DFT results

HSE06 hybrid DFT predicts that Al in place of Ge at the interface of TiGe2(010) on Ge(001) (1.24×10¹⁴ per cm²) (remark: the contact is strongly strained; an idealized interface; the same calculation in r2SCAN failed its lab check) has an energy relative to the main interface site (in place of Ge, in the interior of Ge) of 0.68 eV, an energy relative to the main interface site (in place of Ge, in the third atomic layer of Ge) of 0.30 eV, an energy relative to the main interface site (in place of Ge, in the second atomic layer of Ge) of 0.00 eV, an energy relative to the main interface site (in place of Ge, in the first atomic layer of Ge) of -0.01 eV and an energy relative to the main interface site (in place of Ge, in the interior of TiGe2) of 0.07 eV.
HSE06 hybrid DFT gives Zr_Ni substitutional defect at the interface between NiSi₂(110) and Si(110) (incorporated dose: 1.59x10^14 at/cm2) (remark: another sort of site lies lower; an idealized interface; the same calculation in r2SCAN failed its lab check) an energy relative to the main interface site (in place of Ni, in the first atomic layer of NiSi2) of 0.00 eV, an energy relative to the main interface site (in place of Si, in the first atomic layer of NiSi2) of -1.34 eV and an energy relative to the main interface site (in place of Ni, in the interior of NiSi2) of 1.19 eV.
HSE06 hybrid DFT gives As in place of Si at the interface of C54-TiSi2(111) on Si(001) (1.12×10¹⁴ per cm²) (remark: an idealized interface; the same calculation in r2SCAN failed its lab check) an energy relative to the main interface site (in place of Si, in the interior of Si) of 0.94 eV, an energy relative to the main interface site (in place of Si, in the third atomic layer of Si) of 0.39 eV, an energy relative to the main interface site (in place of Si, in the first atomic layer of Si) of 0.04 eV, an energy relative to the main interface site (in place of Si, in the second atomic layer of C54-TiSi2) of 0.00 eV and an energy relative to the main interface site (in place of Si, in the interior of C54-TiSi2) of 0.32 eV.
r2SCAN meta-GGA gives Pt in place of Ti at the interface of TiSi(101) on Si(001) (1.69×10¹⁴ per cm²) (remark: another sort of site lies lower; a lone dopant may differ; an idealized interface; this method failed its lab check) an energy relative to the main interface site (in place of Si, in the interior of Si) of 0.51 eV, an energy relative to the main interface site (in place of Si, in the first atomic layer of Si) of -1.60 eV, an energy relative to the main interface site (in place of Ti, in the first atomic layer of TiSi) of 0.14 eV, an energy relative to the main interface site (in place of Ti, in the second atomic layer of TiSi) of 0.00 eV, an energy relative to the main interface site (in place of Ti, in the third atomic layer of TiSi) of 0.12 eV and an energy relative to the main interface site (in place of Ti, in the interior of TiSi) of 0.12 eV.
r2SCAN meta-GGA gives In substituting for Si at the Ti₅Si₃(101̄1)/Si(001) interface (incorporated dose: 1.69x10^14 at/cm2) (remark: another sort of site lies lower; the contact is strongly strained; an idealized interface; this method failed its lab check) an energy relative to the main interface site (in place of Si, in the interior of Si) of 1.38 eV, an energy relative to the main interface site (in place of Si, in the seventh atomic layer of Si) of 1.28 eV, an energy relative to the main interface site (in place of Si, in the third atomic layer of Si) of 0.00 eV, an energy relative to the main interface site (in place of Si, in the second atomic layer of Si) of 0.23 eV, an energy relative to the main interface site (in place of Si, in the first atomic layer of Si) of 0.45 eV and an energy relative to the main interface site (in place of Ti, in the interior of Ti5Si3) of 0.68 eV.
HSE06 hybrid DFT gives Se_Si at the TiN(001)/Si(001) interface (incorporated dose: 1.35x10^14 at/cm2) (remark: a lone dopant may differ; an idealized interface; the same calculation in r2SCAN failed its lab check) an energy relative to the main interface site (in place of Si, in the interior of Si) of 3.16 eV, an energy relative to the main interface site (in place of Si, in the third atomic layer of Si) of 1.74 eV and an energy relative to the main interface site (in place of Si, in the first atomic layer of Si) of 0.00 eV.
HSE06 hybrid DFT gives Pt-for-Ni substitution at the NiSi/Si interface, NiSi(101) ∥ Si(111) (incorporated dose: 1.95x10^14 at/cm2) (remark: an idealized interface; the same calculation in r2SCAN failed its lab check) an energy relative to the main interface site (in place of Ni, in the second atomic layer of NiSi) of 0.00 eV and an energy relative to the main interface site (in place of Ni, in the interior of NiSi) of 0.22 eV.
HSE06 hybrid DFT gives a substitutional B impurity (Ge or Si site) at the SiO₂/Si₀.₇₅Ge₀.₂₅(001) interface (incorporated dose: 1.66x10^14 at/cm2) (remark: energies inside the insulator are largely the cost of charging the slab; an idealized interface; this method failed its lab check) an energy relative to the main interface site (in place of Si, in the interior of Si0.75Ge0.25) of 0.40 eV and an energy relative to the main interface site (in place of Si, in the second atomic layer of Si0.75Ge0.25) of 0.00 eV.
HSE06 hybrid DFT predicts that a substitutional Be impurity (Al or Ga site) at the AlN/GaN(0001) interface (incorporated dose: 2.85x10^14 at/cm2) has an energy relative to the main interface site (in place of Ga, in the interior of GaN) of 0.04 eV, an energy relative to the main interface site (in place of Ga, in the third atomic layer of GaN) of 0.00 eV, an energy relative to the main interface site (in place of Ga, in the first atomic layer of GaN) of 0.03 eV and an energy relative to the main interface site (in place of Al, in the interior of AlN) of 0.03 eV.
HSE06 hybrid DFT predicts that a substitutional Be impurity (Al or Ga site) at the Al₀.₂₅Ga₀.₇₅As/GaAs(001) interface (incorporated dose: 1.56x10^14 at/cm2) has an energy relative to the main interface site (in place of Ga, in the interior of GaAs) of -0.03 eV, an energy relative to the main interface site (in place of Ga, in the third atomic layer of GaAs) of 0.00 eV, an energy relative to the main interface site (in place of Al, in the second atomic layer of Al0.25Ga0.75As) of 0.01 eV and an energy relative to the main interface site (in place of Al, in the interior of Al0.25Ga0.75As) of 0.04 eV.
HSE06 hybrid DFT gives Zr-for-Ti substitution at the TiSi/Si interface, TiSi(111) ∥ Si(001) (incorporated dose: 1.12x10^14 at/cm2) (remark: an idealized interface; the same calculation in r2SCAN failed its lab check) an energy relative to the main interface site (in place of Ti, in the second atomic layer of TiSi) of 0.00 eV and an energy relative to the main interface site (in place of Ti, in the interior of TiSi) of 0.43 eV.
r2SCAN meta-GGA predicts that Se in place of As at the interface of Pt(001) on GaAs(001) (1.56×10¹⁴ per cm²) (remark: a lone dopant may differ; an idealized interface; this method failed its lab check on Si and Ge) has an energy relative to the main interface site (in place of As, in the interior of GaAs) of 1.20 eV, an energy relative to the main interface site (in place of As, in the eighth atomic layer of GaAs) of 0.89 eV, an energy relative to the main interface site (in place of As, in the fourth atomic layer of GaAs) of 0.38 eV and an energy relative to the main interface site (in place of As, in the second atomic layer of GaAs) of 0.00 eV.